| Crystal | Space group | Method | Remark | Magnetic moment per atom [μB per atom] |
|---|---|---|---|---|
| MgSiF6 | Pn-3 | DFT (r2SCAN) | - | 0.00 |
| BaV3NS4 | Pmmn, #59 | DFT (r2SCAN) | - | 0.00 |
| YNiRuIrPdZn | Cm, #8 | DFT (r2SCAN) | the magnetic order is undecided | 0.03 |
| Ni2HfO5 | R-3m, #166 | r2SCAN+U | - | 0.00 |
| Ga3TiO6 | Cmcm | r2SCAN+U | - | 0.00 |
| Lu2IrO5 | C2/m, #12 | DFT (r2SCAN) | the magnetic order is undecided | 0.12 |
| ZrTiMn3Ni | R3m, #160 | DFT (r2SCAN) | - | 1.19 |
| Cu5Se3 | Pmmn, #59 | r2SCAN+rVV10 | - | 0.00 |
| Sb3S4 | P4/mmm | r2SCAN+rVV10 | - | 0.00 |
| V6SbP | P4222 | DFT (r2SCAN) | the magnetic order is undecided | 0.05 |
| TiTaBi2 | P4/nmm, #129 | r2SCAN+rVV10 | - | 0.00 |
| RbNaCoMnSe3 | P-1, #2 | DFT (r2SCAN) | the magnetic order is undecided | 0.24 |
| CoMnN2 | I-42d, #122 | DFT (r2SCAN) | - | 0.00 |
| BaHgGe2O6 | P1, #1 | DFT (r2SCAN) | - | 0.00 |
| VSn2 | Fddd, #70 | DFT (PBEsol) | - | 0.00 |
| Pt2GaSe5F | C2/m, #12 | r2SCAN+rVV10 | - | 0.00 |